Simulation summary

| formula | space group | case | functional | result |
|---|---|---|---|---|
| magnesium monoxide (MgO) | - | C_{Mg}, defect charge +2, C relaxes away from the ideal site | HSE06 | interatomic distance from C to each of its 3 nearest O among the neighbours of C and of its original site 1.29 Å; C–O stretching force constant for the 3 nearest O atoms among the neighbors of C and of its initial site 34.6 eV/Å²; interatomic distance between C and the 4th through 6th closest of the oxygen atoms adjacent to it or to its unrelaxed position 2.84 Å; stretching constant k(C–O) for the 4th–6th nearest O among atoms neighboring C or its starting site -1.4 eV/Å² |
| beta-gallium sesquioxide | - | C_{O}, threefold-coordinated O site (two tetrahedral Ga neighbors), +4 charge state, C relaxed off-site, resembling an interstitial-vacancy pair | r2SCAN | minimum carbon–oxygen separation within the combined coordination environment of C and its starting site 1.25 Å; C–O distance for the 2nd nearest O atom among the neighbors of C and of its initial site 1.36 Å; minimum carbon–gallium separation within the combined coordination environment of C and its starting site 2.09 Å; C–Ga distance for the 2nd nearest Ga atom among the neighbors of C and of its initial site 2.61 Å; interatomic distance from C to its 3rd nearest Ga among the neighbours of C and of its original site 3.82 Å |
| rutile tin(IV) oxide | P4_2/mnm | C_{Sn}, neutral charge state, relaxed off-site C, interstitial-vacancy-like configuration | PBEsol | interatomic distance from C to each of its 2 nearest O among the neighbours of C and of its original site 1.30 Å; C–O stretching force constant for the 2 nearest O atoms among the neighbors of C and of its initial site 29.7 eV/Å²; interatomic distance from C to its 3rd nearest O among the neighbours of C and of its original site 1.32 Å; C–O bond-stretching force constant (3rd closest O atom among the neighbours of C and of its original site) 26.1 eV/Å²; interatomic distance between C and the 4th through 5th closest of the oxygen atoms adjacent to it or to its unrelaxed position 2.89 Å; stretching constant k(C–O) for the 4th–5th nearest O among atoms neighboring C or its starting site -0.6 eV/Å² |